Formula & Symmetry & Case & Method & Remark & Substitution energy [eV] \\
\hline
trigonal HfTaSSe$_{3}$ & #156 & substitutional fluorine impurity at the sulfur site (FS), substitution level 1/4 & r2SCAN+D3(BJ) & - & -1.5 \\
MAX-phase V$_{2}$GaC & - & substitutional magnesium impurity at the vanadium site (Mg$_{\mathrm{V}}$), substitution level 1/16 & r2SCAN+rVV10 & - & 1.9 \\
cubic MgFeRhPt & #216 & substitutional silver impurity at the rhodium site (AgRh), substitution level 1/8 & PET-OMat-S (machine-learned potential) & - & 0.9 \\
trigonal Ga$_{2}$Al$_{4}$AsSb$_{5}$ & #156 & substitutional silicon impurity at the aluminum site (SiAl) (site 2 of 4), substitution level 1/16 & SevenNet-l3i5 (machine-learned potential) & - & 0.9 \\
wolframite-type MgMoO4 & P2/c & Zn substituting for Mo, 1 in 4 & HSE06 & doubtful: the cell isn't fully relaxed & 10.1 \\
tetragonal LaAuO & #129 & substitutional zinc impurity at the gold site (ZnAu), substitution level 1/16 & r2SCAN+rVV10 & - & 0.6 \\
tetragonal Ta$_{3}$Nb$_{4}$ & #139 & substitutional tungsten impurity at the tantalum site (WTa) (site 1 of 2), substitution level 1/15 & PET-OMat-S (machine-learned potential) & - & 0.0 \\
In8TeS2Se5 & P3m1 & Cl substituting for S (site 1 of 2), 1 in 6 & LDA & doubtful: it includes the strain energy of another functional's geometry & 0.5 \\
cubic Zr$_{3}$Sn & #221 & substitutional arsenic impurity at the tin site (AsSn), substitution level 1/8 & LDA & doubtful: it includes the strain energy of another functional's geometry & -0.4 \\
tetragonal Sc$_{2}$TiN$_{3}$ & #139 & substitutional boron impurity at the nitrogen site (BN) (next to 5 Sc and 1 Ti), substitution level 1/15 & LDA & doubtful: it includes the strain energy of another functional's geometry & 5.4 \\
tetradymite-type Bi$_{2}$Te$_{2}$Se & - & substitutional scandium impurity at the bismuth site (ScBi), substitution level 1/14 & r²SCAN & doubtful: it includes the strain energy of another functional's geometry & -3.2 \\
ilmenite-type MgSiO$_{3}$ & - & substitutional tin impurity at the silicon site (SnSi), substitution level 1/14 & optB88-vdW & doubtful: it includes the strain energy of another functional's geometry & 4.3 \\
rhombohedral TeO$_{3}$ & #167 & substitutional indium impurity at the tellurium site (InTe), substitution level 1/8 & HSE06 & - & 5.6 \\
monoclinic Y$_{2}$CuTe & #11 & substitutional cadmium impurity at the copper site (CdCu), substitution level 1/8 & PET-OMat-S (machine-learned potential) & - & -0.1 \\
tetragonal Au$_{4}$In$_{2}$SnSb & #139 & substitutional gallium impurity at the tin site (GaSn), substitution level 1/4 & SOGGA & doubtful: it includes the strain energy of another functional's geometry & 0.1 \\
L12 FePd3 & Pm-3m & Bi substituting for Fe, 1 in 8 & MS-PBEl & doubtful: it includes the strain energy of another functional's geometry & -0.1 \\